## monoclinic Cu2O in P21/m, #11
r2SCAN results
copper 3d occupation number per atom: 9.6
centroid of the occupied Cu 3d PDOS (E_F = 0): -2.53 eV
oxygen 2p occupation number per atom: 5.2
centroid of the occupied O 2p PDOS (E_F = 0): -5.96 eV